Relaxed structures from a DFT study of the reaction N-H* + TiBr4 → N-TiBr3* + HBr (first ligand exchange) on β-Si3N4(0001) with 6.0 NH2 and 6.0 NH per nm²

They can include metastable forms, forms that only their symmetry keeps from distorting, and reference structures, such as a clean host or a free molecule. Many lattices were held, and may come from another functional. Learned potentials proposed many of the starting structures, and made any amorphous part.

A slab (4 Br, 45 H, 69 N, 45 Si and 1 Ti atoms), relaxed in r2SCAN+rVV10 with the first 60 atoms held:
164
Lattice="13.1581 0 0 -6.5791 11.3953 0 0 0 25" pbc="T T F"
H 10.907 0.976 6
H 6.859 1.361 6
H 1.971 1.461 6
H 4.328 4.775 6
H 0.28 5.159 6
H 8.55 5.26 6
H -2.251 8.573 6
H 6.859 8.958 6
H 1.971 9.058 6
H 4.546 1.866 6.36
H -0.657 2.727 6.36
H 9.269 3.005 6.359
H -2.033 5.664 6.36
H 5.922 6.525 6.36
H 2.689 6.803 6.359
H 4.546 9.463 6.36
H -0.657 10.323 6.36
H -3.89 10.602 6.359
N 8.772 0 7.197
Si 10.487 0.212 7.197
Si 7.731 1.379 7.197
Si 1.52 2.207 7.197
N -0.203 2.392 7.197
N 4.609 2.426 7.197
N 8.752 2.779 7.197
N 2.193 3.798 7.197
Si 3.908 4.011 7.197
Si 1.152 5.177 7.197
Si 8.099 6.006 7.197
N -1.97 6.225 7.197
N 6.376 6.191 7.197
N 2.173 6.577 7.197
N -4.386 7.597 7.197
Si -2.672 7.809 7.197
Si 7.731 8.975 7.197
Si 1.52 9.804 7.197
N -0.203 9.989 7.197
N 4.609 10.023 7.197
N -4.406 10.375 7.197
N 4.386 0 8.649
N 10.985 1.02 8.649
N 1.97 1.372 8.649
N 6.783 1.406 8.649
Si 5.059 1.591 8.649
Si -1.152 2.42 8.649
Si 9.251 3.586 8.649
N -2.193 3.799 8.649
N 4.406 4.818 8.649
N 0.203 5.205 8.649
N 8.549 5.171 8.649
Si -1.52 5.389 8.649
Si 5.427 6.218 8.649
Si 2.672 7.384 8.649
N 4.386 7.597 8.649
N -2.173 8.617 8.649
N 1.97 8.969 8.649
N 6.782 9.003 8.649
Si 5.059 9.188 8.649
Si -1.152 10.017 8.649
Si -3.908 11.183 8.649
N 8.771 -0.001 10.129
Si 10.491 0.206 10.103
Si 7.74 1.394 10.101
Si 1.504 2.207 10.101
N -0.22 2.389 10.095
N 4.619 2.411 10.094
N 8.762 2.793 10.093
N 2.191 3.798 10.126
Si 3.912 3.994 10.099
Si 1.157 5.187 10.101
Si 8.087 6.008 10.101
N -1.962 6.213 10.092
N 6.361 6.189 10.094
N 2.178 6.592 10.094
N -4.386 7.598 10.125
Si -2.666 7.797 10.101
Si 7.738 8.988 10.105
Si 1.506 9.807 10.095
N -0.218 9.982 10.1
N 4.609 10.008 10.101
N -4.398 10.39 10.094
Si 5.413 6.196 11.549
Si 2.675 7.396 11.546
N 10.971 1.015 11.555
N 1.956 1.379 11.553
N 6.804 1.42 11.555
Si 5.085 1.583 11.553
Si -1.166 2.409 11.556
Si 9.251 3.607 11.552
N -2.189 3.804 11.64
N 4.402 4.798 11.552
N 0.217 5.231 11.557
N 8.526 5.175 11.553
Si -1.504 5.39 11.555
N 4.388 7.59 11.637
N -2.169 8.594 11.558
N 1.958 8.976 11.558
N 6.798 9.013 11.564
Si 5.078 9.181 11.557
Si -1.164 9.994 11.563
Si -3.904 11.205 11.551
N -2.183 11.39 11.645
N -0.156 2.418 12.934
N 4.565 2.447 12.925
N 8.763 2.737 12.932
N 6.415 6.207 12.934
N -2.016 6.252 12.936
N 4.557 10.045 12.941
N -4.398 10.336 12.933
Si 10.491 0.233 13.032
Si 7.725 1.389 13.028
Si 1.54 2.21 13.02
Si 3.898 4.009 13.015
Si 1.138 5.158 13.022
Si 8.111 6 13.021
N 2.191 6.527 12.953
Si -2.691 7.818 13.022
Si 7.748 8.97 13.021
Si 1.529 9.854 12.987
N -0.158 9.995 12.961
N 8.777 0.014 13.178
N 2.191 3.804 13.166
N 8.76 7.587 13.154
H 4.178 1.817 13.628
H 9.503 2.713 13.634
H -0.497 3.089 13.625
H -2.416 5.617 13.628
H 3.001 6.374 13.565
H -3.638 10.279 13.615
H 5.989 6.756 13.676
H -0.511 10.658 13.653
H 5.033 9.676 13.766
H 1.837 7.898 14.15
H 3.12 8.863 14.221
N 10.941 1.093 14.443
N 6.732 1.343 14.415
N 2.114 1.396 14.424
N 4.327 4.899 14.417
N 0.145 5.103 14.427
N 8.665 5.186 14.432
N -2.303 8.726 14.422
N 2.104 8.882 14.396
N 6.803 9.05 14.463
H 1.857 0.432 14.576
H 11.91 1.343 14.58
H 6.066 2.081 14.584
H 8.354 4.241 14.611
H 5.295 5.075 14.638
H -0.521 5.852 14.564
H -1.344 8.938 14.654
H 6.654 9.95 14.9
H 6.929 8.349 15.177
H 10.494 0.806 15.306
H 7.12 0.964 15.268
H 2.1 1.932 15.282
H 3.778 4.753 15.253
H 0.644 4.915 15.288
H 8.703 5.736 15.279
H -2.822 8.489 15.257
Br 4.263 7.771 16.324
Ti 2.099 8.952 16.498
Br -0.035 10.102 16.509
Br 1.149 7.077 17.624
Br 3.144 10.768 17.644

A slab (4 Br, 45 H, 69 N, 45 Si and 1 Ti atoms), relaxed in r2SCAN+rVV10 with the first 60 atoms held:
164
Lattice="13.1581 0 0 -6.5791 11.3953 0 0 0 25" pbc="T T F"
H 10.907 0.976 6
H 6.859 1.361 6
H 1.971 1.461 6
H 4.328 4.775 6
H 0.28 5.159 6
H 8.55 5.26 6
H -2.251 8.573 6
H 6.859 8.958 6
H 1.971 9.058 6
H 4.546 1.866 6.36
H -0.657 2.727 6.36
H 9.268 3.005 6.359
H -2.033 5.664 6.36
H 5.922 6.525 6.36
H 2.69 6.803 6.359
H 4.546 9.463 6.36
H -0.657 10.323 6.36
H -3.89 10.602 6.359
N 8.772 0 7.197
Si 10.487 0.212 7.197
Si 7.731 1.378 7.197
Si 1.52 2.207 7.197
N -0.203 2.392 7.197
N 4.609 2.426 7.197
N 8.752 2.779 7.197
N 2.193 3.798 7.197
Si 3.908 4.011 7.197
Si 1.152 5.177 7.197
Si 8.099 6.006 7.197
N -1.97 6.225 7.197
N 6.376 6.19 7.197
N 2.173 6.577 7.197
N -4.386 7.597 7.197
Si -2.672 7.809 7.197
Si 7.731 8.975 7.197
Si 1.52 9.804 7.197
N -0.203 9.989 7.197
N 4.609 10.023 7.197
N -4.406 10.375 7.197
N 4.386 0 8.649
N 10.985 1.02 8.649
N 1.97 1.372 8.649
N 6.782 1.406 8.649
Si 5.059 1.591 8.649
Si -1.152 2.42 8.649
Si 9.251 3.586 8.649
N -2.193 3.798 8.649
N 4.406 4.818 8.649
N 0.203 5.205 8.649
N 8.549 5.171 8.649
Si -1.52 5.39 8.649
Si 5.427 6.218 8.649
Si 2.672 7.384 8.649
N 4.386 7.597 8.649
N -2.173 8.617 8.649
N 1.97 8.969 8.649
N 6.782 9.003 8.649
Si 5.059 9.188 8.649
Si -1.152 10.017 8.649
Si -3.908 11.183 8.649
Si 10.489 0.204 10.099
Si 7.738 1.39 10.101
Si 1.506 2.207 10.101
N -0.218 2.388 10.091
N 4.619 2.411 10.095
N 8.759 2.791 10.09
N 2.192 3.798 10.128
Si 3.913 3.995 10.1
Si 1.158 5.188 10.099
Si 8.085 6.007 10.101
N -1.963 6.213 10.091
N 6.359 6.192 10.095
N 2.178 6.595 10.096
N -4.385 7.597 10.128
Si -2.664 7.798 10.102
Si 7.739 8.986 10.101
Si 1.507 9.804 10.104
N -0.218 9.982 10.102
N 4.61 10.009 10.101
N -4.397 10.388 10.095
N 2.191 11.393 10.13
N 10.971 1.017 11.545
Si 9.248 3.602 11.55
N 0.212 5.221 11.546
N 1.961 1.375 11.551
N 6.799 1.416 11.556
Si 5.08 1.584 11.558
Si -1.164 2.409 11.55
N -2.192 3.8 11.638
N 4.404 4.803 11.551
N 8.527 5.172 11.55
Si -1.507 5.386 11.551
Si 5.413 6.203 11.553
Si 2.666 7.396 11.559
N -2.167 8.596 11.559
N 1.958 8.979 11.573
N 6.795 9.005 11.556
Si 5.077 9.186 11.559
Si -1.158 9.996 11.569
Si -3.906 11.198 11.555
N 4.384 7.596 11.659
N -2.184 11.389 11.656
N -0.151 2.418 12.924
N 4.564 2.455 12.931
N 8.756 2.733 12.93
N -2.024 6.248 12.931
N 6.418 6.207 12.934
N 2.167 6.515 12.946
N 4.581 10.081 12.931
N -4.408 10.325 12.935
Si 10.484 0.255 13.024
Si 7.721 1.382 13.025
Si 1.542 2.205 13.016
Si 3.897 4.022 13.015
Si 1.128 5.145 13.012
Si 8.113 5.996 13.017
Si -2.692 7.816 13.017
Si 7.734 8.957 13.012
Si 1.54 9.84 13.023
N -0.153 9.999 12.969
N 8.778 0.013 13.191
N 2.192 3.799 13.173
N 8.762 7.585 13.164
H 4.161 1.824 13.625
H 9.513 2.689 13.616
H -0.484 3.109 13.601
H -2.439 5.611 13.613
H 2.948 6.401 13.599
H 6.042 6.834 13.642
H -3.651 10.27 13.619
H -0.503 10.676 13.65
H 4.782 9.592 13.795
H 1.603 7.95 14.296
N 10.919 1.189 14.398
N 6.722 1.334 14.415
N 2.109 1.384 14.422
N 4.335 4.933 14.413
N 0.098 5.044 14.389
N 8.672 5.175 14.425
N -2.288 8.722 14.419
H 3.007 8.701 14.373
N 6.759 8.935 14.448
H 11.895 1.42 14.523
H -0.566 5.793 14.53
N 2.005 8.88 14.482
H 1.823 0.427 14.57
H 6.056 2.076 14.568
H 8.373 4.222 14.581
H 5.316 5.094 14.591
H -1.323 8.952 14.604
H 6.415 9.823 14.79
H 7.183 8.436 15.22
H 10.491 0.896 15.265
H 7.142 1.007 15.274
H 2.078 1.921 15.278
H 3.837 4.699 15.262
H 0.583 4.834 15.252
H 8.671 5.714 15.28
H -2.759 8.447 15.27
Br 4.153 9.985 16.569
Br -0.106 10.121 16.592
Br 2.055 6.639 16.781
Ti 1.984 9.006 16.778
Br 2.01 9.225 19.156

A slab (4 Br, 45 H, 69 N, 45 Si and 1 Ti atoms), relaxed in r2SCAN+rVV10 with the first 60 atoms held:
164
Lattice="13.1581 0 0 -6.5791 11.3953 0 0 0 25" pbc="T T F"
H 10.907 0.976 6
H 6.859 1.361 6
H 1.971 1.461 6
H 4.328 4.775 6
H 0.28 5.159 6
H 8.55 5.26 6
H -2.251 8.573 6
H 6.859 8.958 6
H 1.971 9.058 6
H 4.546 1.866 6.36
H -0.657 2.727 6.36
H 9.269 3.005 6.359
H -2.033 5.664 6.36
H 5.922 6.525 6.36
H 2.689 6.803 6.359
H 4.546 9.463 6.36
H -0.657 10.323 6.36
H -3.89 10.602 6.359
N 8.772 0 7.197
Si 10.487 0.212 7.197
Si 7.731 1.379 7.197
Si 1.52 2.207 7.197
N -0.203 2.392 7.197
N 4.609 2.426 7.197
N 8.752 2.779 7.197
N 2.193 3.798 7.197
Si 3.908 4.011 7.197
Si 1.152 5.177 7.197
Si 8.099 6.006 7.197
N -1.97 6.225 7.197
N 6.376 6.191 7.197
N 2.173 6.577 7.197
N -4.386 7.597 7.197
Si -2.672 7.809 7.197
Si 7.731 8.975 7.197
Si 1.52 9.804 7.197
N -0.203 9.989 7.197
N 4.609 10.023 7.197
N -4.406 10.375 7.197
N 4.386 0 8.649
N 10.985 1.02 8.649
N 1.97 1.372 8.649
N 6.783 1.406 8.649
Si 5.059 1.591 8.649
Si -1.152 2.42 8.649
Si 9.251 3.586 8.649
N -2.193 3.799 8.649
N 4.406 4.818 8.649
N 0.203 5.205 8.649
N 8.549 5.171 8.649
Si -1.52 5.389 8.649
Si 5.427 6.218 8.649
Si 2.672 7.384 8.649
N 4.386 7.597 8.649
N -2.173 8.617 8.649
N 1.97 8.969 8.649
N 6.782 9.003 8.649
Si 5.059 9.188 8.649
Si -1.152 10.017 8.649
Si -3.908 11.183 8.649
Si 10.491 0.201 10.1
Si 7.739 1.389 10.101
Si 1.501 2.208 10.101
N -0.221 2.392 10.093
N 4.622 2.417 10.1
N 8.758 2.791 10.092
N 2.194 3.798 10.128
Si 3.911 3.998 10.095
Si 1.155 5.185 10.103
Si 8.088 6.006 10.101
N -1.961 6.211 10.094
N 6.361 6.187 10.093
N 2.187 6.584 10.101
N -4.384 7.595 10.125
Si -2.663 7.796 10.102
Si 7.743 8.987 10.099
Si 1.506 9.804 10.105
N -0.219 9.988 10.094
N 4.618 10.011 10.094
N -4.397 10.392 10.094
N 2.192 11.394 10.124
Si 5.415 6.215 11.545
Si 5.085 9.186 11.549
N 4.386 0.012 11.646
N 10.992 0.997 11.553
N 1.947 1.384 11.555
N 6.8 1.42 11.557
Si 5.086 1.593 11.563
Si -1.171 2.409 11.553
Si 9.24 3.598 11.556
N 10.957 3.798 11.641
N 4.404 4.806 11.558
N 0.212 5.193 11.553
N 8.518 5.169 11.557
Si -1.505 5.381 11.555
Si 2.669 7.403 11.558
N 4.392 7.602 11.635
N -2.172 8.602 11.553
N 1.955 8.977 11.565
N 6.802 9.01 11.552
Si -1.172 10.009 11.551
Si -3.912 11.21 11.553
N -0.173 2.422 12.933
N 8.75 2.724 12.937
N -2.018 6.252 12.932
N 2.18 6.522 12.943
N -0.175 10.013 12.935
N 4.575 10.048 12.933
N -4.401 10.328 12.925
Si 10.485 0.224 13.021
Si 7.733 1.355 13.022
Si 1.514 2.197 13.027
N 4.584 2.465 12.961
Si 3.859 3.996 12.987
Si 1.131 5.17 13.03
Si 8.122 6.003 13.023
N 6.409 6.233 12.953
Si -2.684 7.824 13.019
Si 7.738 8.969 13.014
Si 1.514 9.821 13.021
N 2.207 11.389 13.15
N 2.177 3.797 13.176
N 8.768 7.592 13.165
H 9.5 2.695 13.629
H -0.521 3.077 13.634
H -2.426 5.621 13.625
H 6.136 7.013 13.562
H -3.663 10.309 13.63
H -0.504 10.704 13.613
H 4.188 1.829 13.655
H 4.346 9.408 13.687
H 2.22 7.141 13.757
H 5.392 5.257 14.14
H 3.904 5.871 14.213
N 10.913 1.108 14.433
N 6.752 1.234 14.422
N 2.052 1.362 14.415
N 4.409 4.988 14.391
N 0.157 5.128 14.44
N 8.663 5.171 14.429
N -2.268 8.726 14.425
N 6.754 8.899 14.418
N 1.896 8.958 14.465
H 1.744 0.417 14.585
H 11.885 1.316 14.611
H 8.348 4.22 14.564
H -0.542 5.844 14.574
H -1.307 8.993 14.577
H 6.093 1.959 14.663
H 6.136 9.661 14.651
H 1.17 8.425 14.925
H 7.155 8.485 15.249
H 2.514 9.354 15.156
H 7.215 0.888 15.253
H 10.417 0.867 15.281
H 2.184 1.889 15.267
H 0.635 4.895 15.303
H 8.571 5.696 15.29
H -2.725 8.447 15.283
Br 4.302 7.425 16.312
Br 4.426 2.533 16.511
Ti 4.356 4.956 16.488
Br 2.253 4.964 17.623
Br 6.456 5.074 17.614

A slab (3 Br, 44 H, 69 N, 45 Si and 1 Ti atoms), relaxed in r2SCAN+rVV10 with the first 60 atoms held:
162
Lattice="13.1581 0 0 -6.5791 11.3953 0 0 0 25" pbc="T T F"
H 10.907 0.976 6
H 6.859 1.361 6
H 1.971 1.461 6
H 4.328 4.775 6
H 0.28 5.159 6
H 8.55 5.26 6
H -2.251 8.573 6
H 6.859 8.958 6
H 1.971 9.058 6
H 4.546 1.866 6.36
H -0.657 2.727 6.36
H 9.269 3.005 6.359
H -2.033 5.664 6.36
H 5.922 6.525 6.36
H 2.689 6.803 6.359
H 4.546 9.463 6.36
H -0.657 10.323 6.36
H -3.89 10.602 6.359
N 8.772 0 7.197
Si 10.487 0.212 7.197
Si 7.731 1.379 7.197
Si 1.52 2.207 7.197
N -0.203 2.392 7.197
N 4.609 2.426 7.197
N 8.752 2.779 7.197
N 2.193 3.798 7.197
Si 3.908 4.011 7.197
Si 1.152 5.177 7.197
Si 8.099 6.006 7.197
N -1.97 6.225 7.197
N 6.376 6.191 7.197
N 2.173 6.577 7.197
N -4.386 7.597 7.197
Si -2.672 7.809 7.197
Si 7.731 8.975 7.197
Si 1.52 9.804 7.197
N -0.203 9.989 7.197
N 4.609 10.023 7.197
N -4.406 10.375 7.197
N 4.386 0 8.649
N 10.985 1.02 8.649
N 1.97 1.372 8.649
N 6.783 1.406 8.649
Si 5.059 1.591 8.649
Si -1.152 2.42 8.649
Si 9.251 3.586 8.649
N -2.193 3.799 8.649
N 4.406 4.818 8.649
N 0.203 5.205 8.649
N 8.549 5.171 8.649
Si -1.52 5.389 8.649
Si 5.427 6.218 8.649
Si 2.672 7.384 8.649
N 4.386 7.597 8.649
N -2.173 8.617 8.649
N 1.97 8.969 8.649
N 6.782 9.003 8.649
Si 5.059 9.188 8.649
Si -1.152 10.017 8.649
Si -3.908 11.183 8.649
Si 10.493 0.201 10.103
Si 7.738 1.391 10.103
Si 1.505 2.207 10.102
N -0.22 2.391 10.094
N 4.62 2.414 10.095
N 8.761 2.791 10.093
N 2.192 3.799 10.13
Si 3.913 3.998 10.1
Si 1.157 5.187 10.101
Si 8.088 6.006 10.102
N -1.962 6.213 10.092
N 6.362 6.19 10.092
N 2.185 6.588 10.095
N -4.386 7.598 10.13
Si -2.665 7.798 10.103
Si 7.739 8.988 10.103
Si 1.503 9.805 10.098
N -0.22 9.988 10.096
N 4.615 10.009 10.097
N -4.4 10.392 10.095
N 2.192 11.393 10.135
Si 2.68 7.399 11.545
N 4.384 0.003 11.645
N 10.987 1.001 11.556
N 1.954 1.381 11.555
N 6.798 1.418 11.557
Si 5.079 1.587 11.556
Si -1.164 2.408 11.557
Si 9.247 3.6 11.555
N -2.192 3.799 11.643
N 4.406 4.807 11.552
N 0.216 5.235 11.555
N 8.531 5.173 11.554
Si -1.509 5.388 11.555
Si 5.423 6.204 11.554
N 4.392 7.597 11.648
N -2.166 8.6 11.557
N 1.946 8.965 11.556
N 6.797 9.017 11.556
Si 5.08 9.187 11.558
Si -1.17 10.007 11.555
Si -3.915 11.202 11.558
N -0.152 2.431 12.931
N 4.566 2.455 12.935
N 8.756 2.721 12.933
N 6.426 6.216 12.934
N -2.024 6.253 12.933
N -0.163 10.031 12.938
N 4.557 10.057 12.934
N -4.409 10.328 12.939
Si 10.477 0.238 13.029
Si 7.717 1.37 13.03
Si 1.541 2.216 13.018
Si 3.904 4.022 13.016
Si 1.135 5.158 13.02
Si 8.121 6.006 13.02
N 2.199 6.53 12.962
Si -2.683 7.828 13.024
Si 7.725 8.962 13.023
Si 1.524 9.826 12.999
N 2.197 3.81 13.171
N -4.388 7.598 13.177
N 2.191 11.392 13.2
H 3.024 6.341 13.547
H 4.158 1.824 13.626
H 9.509 2.679 13.623
H -0.493 3.107 13.618
H -2.444 5.619 13.616
H 6.086 6.896 13.616
H -3.653 10.283 13.625
H -0.502 10.709 13.624
H 4.298 9.434 13.693
H 1.902 7.814 14.019
N 10.912 1.165 14.41
N 6.717 1.302 14.422
N 2.109 1.394 14.423
N 4.327 4.953 14.403
N 0.124 5.094 14.409
N 8.685 5.175 14.422
N -2.251 8.732 14.424
N 1.941 8.825 14.384
N 6.725 8.884 14.428
H 11.893 1.379 14.531
H -0.556 5.836 14.515
H 1.8 0.442 14.569
H 6.052 2.043 14.589
H 8.378 4.224 14.571
H 5.3 5.17 14.566
H -1.28 8.96 14.59
H 6.115 9.661 14.642
H 10.504 0.837 15.276
H 7.141 0.965 15.275
H 2.062 1.932 15.279
H 3.837 4.732 15.26
H 0.627 4.948 15.275
H 8.662 5.711 15.279
H -2.708 8.451 15.282
H 7.199 8.569 15.265
Ti 2.068 8.894 16.179
Br 4.091 9.954 16.824
Br 2.077 6.686 17.02
Br 0.215 10.117 16.994

A slab (3 Br, 44 H, 69 N, 45 Si and 1 Ti atoms), relaxed in r2SCAN+rVV10 with the first 60 atoms held:
162
Lattice="13.1581 0 0 -6.5791 11.3953 0 0 0 25" pbc="T T F"
H 10.907 0.976 6
H 6.859 1.361 6
H 1.971 1.461 6
H 4.328 4.775 6
H 0.28 5.159 6
H 8.55 5.26 6
H -2.251 8.573 6
H 6.859 8.958 6
H 1.971 9.058 6
H 4.546 1.866 6.36
H -0.657 2.727 6.36
H 9.269 3.005 6.359
H -2.033 5.664 6.36
H 5.922 6.525 6.36
H 2.689 6.803 6.359
H 4.546 9.463 6.36
H -0.657 10.323 6.36
H -3.89 10.602 6.359
N 8.772 0 7.197
Si 10.487 0.212 7.197
Si 7.731 1.379 7.197
Si 1.52 2.207 7.197
N -0.203 2.392 7.197
N 4.609 2.426 7.197
N 8.752 2.779 7.197
N 2.193 3.798 7.197
Si 3.908 4.011 7.197
Si 1.152 5.177 7.197
Si 8.099 6.006 7.197
N -1.97 6.225 7.197
N 6.376 6.191 7.197
N 2.173 6.577 7.197
N -4.386 7.597 7.197
Si -2.672 7.809 7.197
Si 7.731 8.975 7.197
Si 1.52 9.804 7.197
N -0.203 9.989 7.197
N 4.609 10.023 7.197
N -4.406 10.375 7.197
N 4.386 0 8.649
N 10.985 1.02 8.649
N 1.97 1.372 8.649
N 6.783 1.406 8.649
Si 5.059 1.591 8.649
Si -1.152 2.42 8.649
Si 9.251 3.586 8.649
N -2.193 3.799 8.649
N 4.406 4.818 8.649
N 0.203 5.205 8.649
N 8.549 5.171 8.649
Si -1.52 5.389 8.649
Si 5.427 6.218 8.649
Si 2.672 7.384 8.649
N 4.386 7.597 8.649
N -2.173 8.617 8.649
N 1.97 8.969 8.649
N 6.782 9.003 8.649
Si 5.059 9.188 8.649
Si -1.152 10.017 8.649
Si -3.908 11.183 8.649
Si 10.493 0.201 10.103
Si 7.739 1.392 10.102
Si 1.504 2.208 10.101
N -0.221 2.392 10.095
N 4.618 2.415 10.093
N 8.762 2.791 10.094
N 2.191 3.799 10.129
Si 3.913 3.998 10.1
Si 1.157 5.188 10.102
Si 8.087 6.006 10.102
N -1.961 6.212 10.094
N 6.362 6.189 10.093
N 2.184 6.589 10.096
N -4.385 7.597 10.129
Si -2.665 7.797 10.102
Si 7.74 8.988 10.102
Si 1.503 9.805 10.098
N -0.219 9.988 10.094
N 4.615 10.008 10.096
N -4.4 10.392 10.094
N 2.193 11.393 10.133
Si 2.679 7.401 11.546
N 4.383 0.003 11.638
N 10.99 0.998 11.559
N 1.951 1.381 11.556
N 6.797 1.421 11.555
Si 5.078 1.586 11.553
Si -1.164 2.406 11.559
Si 9.247 3.603 11.557
N -2.191 3.799 11.646
N 4.407 4.803 11.553
N 0.219 5.234 11.56
N 8.532 5.175 11.555
Si -1.506 5.388 11.558
Si 5.423 6.202 11.555
N 4.392 7.595 11.646
N -2.169 8.6 11.555
N 1.945 8.967 11.557
N 6.798 9.018 11.556
Si 5.082 9.184 11.555
Si -1.173 10.007 11.551
Si -3.916 11.203 11.556
N -0.155 2.426 12.936
N 4.564 2.448 12.933
N 8.754 2.724 12.935
N 6.425 6.218 12.936
N -2.017 6.255 12.936
N -0.168 10.036 12.932
N 4.554 10.048 12.932
N -4.405 10.328 12.937
Si 10.477 0.23 13.029
Si 7.716 1.371 13.027
Si 1.538 2.215 13.019
Si 3.904 4.016 13.015
Si 1.14 5.162 13.024
Si 8.121 6.008 13.021
N 2.2 6.536 12.965
Si -2.682 7.828 13.023
Si 7.728 8.965 13.022
Si 1.518 9.835 12.995
N 8.77 0.001 13.182
N 2.197 3.808 13.17
N -4.387 7.599 13.177
H 4.155 1.817 13.623
H 9.504 2.687 13.628
H -0.501 3.093 13.628
H -2.423 5.623 13.628
H 3.025 6.354 13.553
H 6.082 6.896 13.618
H -3.648 10.284 13.623
H -0.511 10.709 13.619
H 4.291 9.416 13.683
H 1.88 7.843 14.032
N 10.917 1.123 14.429
N 6.716 1.29 14.422
N 2.108 1.392 14.423
N 4.328 4.937 14.404
N 0.146 5.106 14.426
N 8.683 5.178 14.425
N -2.246 8.735 14.423
N 1.915 8.853 14.397
N 6.732 8.897 14.428
H 1.803 0.439 14.568
H 11.893 1.338 14.576
H 6.054 2.035 14.584
H 8.369 4.23 14.578
H 5.295 5.181 14.563
H -0.512 5.862 14.562
H -1.263 8.91 14.582
H 6.118 9.671 14.635
H 10.456 0.841 15.285
H 7.182 1.002 15.273
H 2.067 1.929 15.28
H 3.848 4.713 15.265
H 0.648 4.922 15.287
H 8.664 5.718 15.281
H -2.687 8.42 15.278
H 7.189 8.566 15.267
Ti 2.08 8.839 16.19
Br 4.082 7.685 16.689
Br 2.143 11.045 17.044
Br 0.241 7.655 17.101

A slab (3 Br, 44 H, 69 N, 45 Si and 1 Ti atoms), relaxed in r2SCAN+rVV10 with the first 60 atoms held:
162
Lattice="13.1581 0 0 -6.5791 11.3953 0 0 0 25" pbc="T T F"
H 10.907 0.976 6
H 6.859 1.361 6
H 1.971 1.461 6
H 4.328 4.775 6
H 0.28 5.159 6
H 8.55 5.26 6
H -2.251 8.573 6
H 6.859 8.958 6
H 1.971 9.058 6
H 4.546 1.866 6.36
H -0.657 2.727 6.36
H 9.269 3.005 6.359
H -2.033 5.664 6.36
H 5.922 6.525 6.36
H 2.689 6.803 6.359
H 4.546 9.463 6.36
H -0.657 10.323 6.36
H -3.89 10.602 6.359
N 8.772 0 7.197
Si 10.487 0.212 7.197
Si 7.731 1.379 7.197
Si 1.52 2.207 7.197
N -0.203 2.392 7.197
N 4.609 2.426 7.197
N 8.752 2.779 7.197
N 2.193 3.798 7.197
Si 3.908 4.011 7.197
Si 1.152 5.177 7.197
Si 8.099 6.006 7.197
N -1.97 6.225 7.197
N 6.376 6.191 7.197
N 2.173 6.577 7.197
N -4.386 7.597 7.197
Si -2.672 7.809 7.197
Si 7.731 8.975 7.197
Si 1.52 9.804 7.197
N -0.203 9.989 7.197
N 4.609 10.023 7.197
N -4.406 10.375 7.197
N 4.386 0 8.649
N 10.985 1.02 8.649
N 1.97 1.372 8.649
N 6.783 1.406 8.649
Si 5.059 1.591 8.649
Si -1.152 2.42 8.649
Si 9.251 3.586 8.649
N -2.193 3.799 8.649
N 4.406 4.818 8.649
N 0.203 5.205 8.649
N 8.549 5.171 8.649
Si -1.52 5.389 8.649
Si 5.427 6.218 8.649
Si 2.672 7.384 8.649
N 4.386 7.597 8.649
N -2.173 8.617 8.649
N 1.97 8.969 8.649
N 6.782 9.003 8.649
Si 5.059 9.188 8.649
Si -1.152 10.017 8.649
Si -3.908 11.183 8.649
N 8.767 0.002 10.11
Si 10.485 0.201 10.08
Si 7.734 1.393 10.101
Si 1.512 2.206 10.103
N -0.212 2.399 10.091
N 4.61 2.406 10.099
N 8.76 2.793 10.097
N 2.192 3.797 10.12
Si 3.91 3.997 10.106
Si 1.158 5.185 10.101
Si 8.096 6.009 10.098
N -1.954 6.217 10.094
N 6.366 6.187 10.097
N 2.18 6.587 10.094
N -4.383 7.601 10.117
Si -2.663 7.799 10.103
Si 7.738 8.983 10.09
Si 1.506 9.806 10.095
N -0.221 9.982 10.103
N 4.609 10.01 10.105
N -4.405 10.389 10.102
N 10.975 1.04 11.51
N 6.785 1.419 11.55
Si -1.151 2.424 11.549
Si 9.262 3.615 11.546
N 8.587 5.198 11.54
Si 2.676 7.393 11.549
N 1.99 8.98 11.54
N 6.775 8.976 11.528
N 1.949 1.372 11.557
Si 5.065 1.571 11.562
N 4.394 4.797 11.568
N 0.222 5.228 11.559
Si -1.498 5.402 11.563
Si 5.42 6.192 11.555
N 4.387 7.585 11.637
N -2.178 8.599 11.56
Si 5.059 9.177 11.575
Si -1.158 9.99 11.576
Si -3.932 11.188 11.578
N -2.179 3.809 11.652
N -2.203 11.374 11.676
Si 10.462 0.221 12.919
N 8.734 2.75 12.926
N 6.42 6.145 12.937
N -2.007 6.268 12.946
N 2.176 6.533 12.947
Si 7.716 1.378 13.011
Si 1.533 2.201 13.027
N -0.172 2.392 12.952
N 4.567 2.421 12.957
Si 3.891 3.985 13.024
Si 1.146 5.161 13.025
Si 8.115 5.992 13.012
Si -2.695 7.831 13.028
Si 7.691 8.939 12.977
Si 1.577 9.823 12.988
N -0.128 9.97 12.953
N 4.619 10.068 12.979
N -4.489 10.33 12.967
N 8.777 0.028 13.073
N 2.184 3.796 13.129
N 8.752 7.593 13.149
H 4.109 1.783 13.613
H -0.495 3.086 13.629
H -0.462 10.641 13.648
H 9.345 2.91 13.719
H -2.368 5.632 13.656
H 5.908 5.664 13.696
H 2.864 6.616 13.69
H -3.764 10.323 13.686
H 6.157 7.798 14.106
N 6.517 8.745 14.304
N 6.789 1.237 14.444
N 2.132 1.415 14.435
N 0.156 5.071 14.429
N 8.633 5.183 14.448
N -2.3 8.741 14.43
N 2.28 9.125 14.418
N 11.058 0.73 14.461
H 11.993 1.126 14.482
N 4.531 4.704 14.456
H 6.052 1.894 14.645
H -0.466 5.842 14.627
H 2.133 8.139 14.591
H -1.331 8.938 14.635
H 1.698 0.547 14.727
H 8.186 4.302 14.665
Ti 4.7 9.864 14.918
H 4.111 5.468 14.972
H 4.966 4.064 15.106
H 10.47 1.105 15.198
H 2.186 2.034 15.236
H 7.006 8.659 15.194
H 7.284 0.929 15.274
H 0.628 4.759 15.269
H 8.608 5.782 15.265
H -2.821 8.529 15.27
H 2.009 9.632 15.267
Br 4.421 7.663 16.169
Br 6.543 10.836 16.398
Br 3.083 10.864 16.861
